Computed values

r2SCAN gives a Ga atom (bonded to 4 O; 2.39 Å from the defect) at interstitial H (charge -1; as a hydroxyl; nearest metals Ga at 2.4 Å, Zn at 2.6 Å, Zn at 2.8 Å, In at 2.9 Å and Ga at 3.0 Å) in amorphous multicomponent oxide with In, Ga and Zn cations in a mole ratio of 4:2:3 (remark: such values missed their lab check; a learned potential made the glass; metals trap two of the electrons, and in HSE06 such forms are almost never as stable as charge +1) a quadrupole coupling C_Q of ⁷¹Ga of 15.5 MHz and a field-gradient asymmetry η of 0.46.
HSE06 on r2SCAN geometries gives a Ga atom (bonded to 4 O; 3.98 Å from the defect) at an O vacancy (charge +2; the missing O was bonded to 1 In, 1 Ga and 1 Zn; nearest metals In at 2.5 Å, Zn at 2.7 Å, Ga at 2.8 Å, Zn at 3.0 Å and In at 3.1 Å) in low-density a-InGaZnO4 model with ρ = 5.24 g·cm⁻³ (remark: such values missed their lab check; a learned potential made the glass) a quadrupole coupling C_Q of ⁷¹Ga of -18.4 MHz.
HSE06 on r2SCAN geometries predicts that a Ga atom (bonded to 4 O; 3.20 Å from the defect) at interstitial H (charge -1; as a hydroxyl; nearest metals Zn at 2.4 Å, Ga at 2.6 Å, Ga at 2.7 Å, Zn at 3.0 Å and Ga at 3.0 Å) in amorphous multicomponent oxide with In, Ga and Zn cations in a mole ratio of 1:1:2 (remark: such values missed their lab check; a learned potential made the glass; metals trap two of the electrons, and in HSE06 such forms are almost never as stable as charge +1) has a quadrupole coupling C_Q of ⁷¹Ga of 15.0 MHz.
LAK on r2SCAN geometries predicts that a Ga atom (bonded to 5 O; 3.98 Å from the defect) at interstitial H (charge -1; as a hydroxyl; nearest metals Ga at 2.4 Å, Ga at 2.4 Å, Ga at 2.8 Å, Ga at 3.2 Å and Ga at 3.4 Å) in a-Ga2O3 (remark: such values missed their lab check; a learned potential made the glass; metals trap two of the electrons, and in HSE06 such forms are almost never as stable as charge +1; includes a lasting rearrangement of the glass) has a quadrupole coupling C_Q of ⁷¹Ga of 22.3 MHz.
HSE06 on r2SCAN geometries predicts that a Ga atom (bonded to 4 O at 1.81 to 1.88 Å) in amorphous multicomponent oxide with In, Ga and Zn cations in a mole ratio of 1:2:1 (pristine, quenched model 2) (remark: such values missed their lab check; a learned potential made the glass) has a quadrupole coupling C_Q of ⁷¹Ga of 17.9 MHz.
LAK on r2SCAN geometries predicts that a Ga atom (bonded to 5 O; 2.61 Å from the defect) at an O vacancy holding two H (charge +2; as one H on metal and a hydroxyl; the missing O was bonded to 3 Ga; nearest metals Ga at 2.0 Å, Ga at 2.2 Å, Ga at 2.6 Å, Ga at 3.2 Å and Ga at 3.4 Å) in In-Ga-O in the amorphous phase (In:Ga at. ratio 1:5) (remark: such values missed their lab check; a learned potential made the glass) has a quadrupole coupling C_Q of ⁷¹Ga of 21.1 MHz.
r2SCAN gives a Ga atom (bonded to 4 O; 3.70 Å from the defect) at an O vacancy holding one H (charge +1; as H on metal; the missing O was bonded to 2 In and 2 Zn; nearest metals Zn at 2.0 Å, In at 2.2 Å, Zn at 2.2 Å, In at 2.3 Å and Ga at 3.7 Å) in amorphous multicomponent oxide with In, Ga and Zn cations in a mole ratio of 5:1:6 (remark: such values missed their lab check; a learned potential made the glass) a quadrupole coupling C_Q of ⁷¹Ga of 34.7 MHz and a field-gradient asymmetry η of 0.06.
HSE06 on r2SCAN geometries gives a Ga atom (bonded to 4 O at 1.83 to 1.92 Å) in amorphous multicomponent oxide with In, Ga and Zn cations in a mole ratio of 2:1:2 (pristine, quenched model 3) (remark: such values missed their lab check; a learned potential made the glass; the sign means little, as η is near 1) a quadrupole coupling C_Q of ⁷¹Ga of 16.3 MHz.
HSE06 on r2SCAN geometries gives a Ga atom (bonded to 4 O; 3.82 Å from the defect) at an O vacancy holding one H (charge -1; as H on metal; the missing O was bonded to 2 In and 1 Ga; nearest metals Ga at 1.8 Å, In at 2.2 Å, In at 2.2 Å, Ga at 3.4 Å and In at 3.5 Å) in amorphous multicomponent oxide with In, Ga and Zn cations in a mole ratio of 2:3:1 (remark: such values missed their lab check; a learned potential made the glass; it may ionize in a larger cell; metals trap two of the electrons, and in HSE06 such forms are almost never as stable as charge +1; includes a lasting rearrangement of the glass; the sign means little, as η is near 1) a quadrupole coupling C_Q of ⁷¹Ga of -15.2 MHz.
r2SCAN with semicore states predicts that a Ga atom (bonded to 5 O at 1.88 to 2.06 Å) in amorphous In-Ga-Zn oxide (In:Ga:Zn = 1:4:1) (defect-free, quenched sample 1) (remark: such values missed their lab check; a learned potential made the glass) has a quadrupole coupling C_Q of ⁷¹Ga of 29.3 MHz.
r2SCAN gives a Ga atom (bonded to 4 O at 1.83 to 1.88 Å) in amorphous multicomponent oxide with In, Ga and Zn cations in a mole ratio of 1:1:4 (pristine, quenched model 4) (remark: such values missed their lab check; a learned potential made the glass) a quadrupole coupling C_Q of ⁷¹Ga of -15.7 MHz and a field-gradient asymmetry η of 0.39.
r2SCAN gives a Ga atom (bonded to 4 O at 1.79 to 1.88 Å) in amorphous multicomponent oxide with In, Ga and Zn cations in a mole ratio of 2:1:1 (pristine, quenched model 7) (remark: such values missed their lab check; a learned potential made the glass) a quadrupole coupling C_Q of ⁷¹Ga of -13.2 MHz and a field-gradient asymmetry η of 0.87.
r2SCAN with semicore states predicts that a Ga atom (bonded to 4 O at 1.81 to 1.92 Å) in amorphous multicomponent oxide with In, Ga and Zn cations in a mole ratio of 1:3:2 (pristine, quenched model 7) (remark: such values missed their lab check; a learned potential made the glass) has a quadrupole coupling C_Q of ⁷¹Ga of 21.1 MHz.
HSE06 on r2SCAN geometries gives a Ga atom (bonded to 5 O; 3.51 Å from the defect) at interstitial H (charge -1; as a hydroxyl; nearest metals In at 2.6 Å, Ga at 2.6 Å, In at 2.8 Å, In at 2.8 Å and In at 3.1 Å) in In-Ga-O in the amorphous phase (In:Ga at. ratio 3:1) (remark: such values missed their lab check; a learned potential made the glass; it may ionize in a larger cell; metals trap two of the electrons, and in HSE06 such forms are almost never as stable as charge +1; includes a lasting rearrangement of the glass) a quadrupole coupling C_Q of ⁷¹Ga of 8.0 MHz.
LAK on r2SCAN geometries gives a Ga atom (bonded to 5 O at 1.84 to 2.10 Å) in amorphous multicomponent oxide with In, Ga and Zn cations in a mole ratio of 3:1:2 (pristine, quenched model 2) (remark: such values missed their lab check; a learned potential made the glass) a quadrupole coupling C_Q of ⁷¹Ga of 12.5 MHz.
HSE06 on r2SCAN geometries predicts that a Ga atom (bonded to 4 O; 3.14 Å from the defect) at interstitial H (charge +1; as a hydroxyl; nearest metals Ga at 2.4 Å, Ga at 2.4 Å, In at 2.9 Å, In at 3.1 Å and Ga at 3.1 Å) in amorphous multicomponent oxide with In, Ga and Zn cations in a mole ratio of 2:2:1 (remark: such values missed their lab check; a learned potential made the glass) has a quadrupole coupling C_Q of ⁷¹Ga of 18.7 MHz.